Calculated properties

rev-vdW-DF2 run on trigonal indium gallium thallium selenide (InGa3Tl4Se8) [P3m1], +0.5% isotropic strain within the (0001) plane finished: volume = 28.8 Å³ per atom
PET-MAD-S 1.6 (machine-learned potential) run on tetragonal GeTa2C2Sn [I-4m2] (remark: doubtful: it relaxed to a cell whose proportions differ from the given one's by over 8%) finished: elastic constant C11 = 143.1 GPa, elastic constant C12 = 111.2 GPa, elastic constant C13 = 127.4 GPa, elastic constant C33 = 261.7 GPa, elastic constant C44 = -84.15 GPa
PET-OMAD-S (machine-learned potential) run on tetragonal intermetallic Y2Zn2Pb [P4/mbm] finished: lowest optical phonon at the zone centre (negative if imaginary) = 56.49 cm⁻¹
PBEsol run on tetragonal intermetallic FePtAl2 [P4/mmm] finished: calculated band gap = 0.00 eV
PBEsol+D3(BJ) run on hexagonal xenon (Xe) [P6_3/mmc], pressurized to 6 GPa (remark: doubtful) finished: electron effective mass = 0.47 electron masses
r2SCAN run on monoclinic GdHO2 [P2_1/m] finished: magnetic moment = 1.75 μB per atom
r2SCAN run on trigonal cesium cadmium indium chloride (CsCdInCl6) [P312] finished: elastic constant C33 = 18.75 GPa, elastic constant C44 = 6.51 GPa, Poisson's ratio (Hill average) = 0.338, longitudinal speed of sound in a polycrystal = 2.868 km/s, transverse speed of sound in a polycrystal = 1.418 km/s, elastic Debye temperature = 146.3 K
SevenNet-0 (machine-learned potential) run on tetragonal vanadium tungsten germanide (VW4Ge3) [I4/mcm], -1.5% isotropic strain within the (001) plane finished: energy relative to the unstrained cell = 6.232 meV/atom, mean in-plane stress, positive in tension = -4.409 GPa
MACE-MPA-0 (machine-learned potential) run on monoclinic ZnCdHg3S2Te3 [Pm], -1% isotropic strain within the (001) plane finished: energy relative to the unstrained cell = 1.470 meV/atom, mean in-plane stress, positive in tension = -0.754 GPa
PBEsol run on CsKGe2Sb2 [P3m1] finished: shear modulus (Hill average) = 16.66 GPa, Young's modulus (Hill average) = 41.65 GPa, elastic constant C11 = 52.65 GPa, elastic constant C12 = 19.15 GPa, elastic constant C13 = 15.48 GPa
PBEsol run on orthorhombic intermetallic Ti2Cu3Ni [Cmmm] finished: density of states within about 0.2 eV of the Fermi level = 1.143 states/eV per atom, shear modulus (Hill average) = 32.32 GPa, Young's modulus (Hill average) = 90.46 GPa, Poisson's ratio (Hill average) = 0.400, longitudinal speed of sound in a polycrystal = 5.067 km/s, transverse speed of sound in a polycrystal = 2.073 km/s
PET-OMat-S (machine-learned potential) run on MoNi2Ag [P4/mmm] (remark: without LO-TO splitting) finished: highest zone-center phonon = 240 cm⁻¹
HSE06 run on monoclinic gold copper gallium sulfide (AuCu2GaS4) [C2] finished: calculated band gap = 0.00 eV
AM05 run on Rb2NbBr6 [Fm-3m] finished: calculated band gap = 0.00 eV
BLYP run on stannite Cu2ZnGeS4 [I-42m] finished: median energy of the optical transitions = 4.499 eV
HSE06 run on orthorhombic InGa3AsSb3 [Pmm2] finished: calculated smallest direct gap = 0.484 eV
PBEsol run on CuAl3P2Se2 [P-4m2] finished: electron effective mass = 0.40 electron masses
rMS-RPBEl run on orthorhombic calcium yttrium telluride (Ca3YTe4) [Cmmm] finished: volume = 32.4 Å³ per atom
HSE06 run on Na3AlF6 [I4/mmm] finished: formation energy = -3.16 eV per atom; vs experiment: Na3AlF6 (P21/c): formation enthalpy = -3301.2 kJ/mol
OFR2 run on rhombohedral lanthanum ruthenium iron oxide (LaRu2FeO6) [R3] (remark: doubtful) finished: magnetic moment = 0.30 μB per atom
evGW0@r2SCAN run on orthorhombic lead diselenide (PbSe2) [Pbcn] finished: calculated band gap = 0.47 eV
rMGGAC run on Li2MgCdSb2 [P-4m2] finished: calculated band gap = 1.72 eV
SevenNet-l3i5+D3(BJ) (machine-learned potential) run on trigonal Li2TeCl6 [P-31m], +4.5% uniaxial deformation along [1-100] finished: volume = 23.8 Å³ per atom
LDA run on Co6NiTa2V2 [P3m1] finished: density of states within about 0.4 eV of the Fermi level = 0.950 states/eV per atom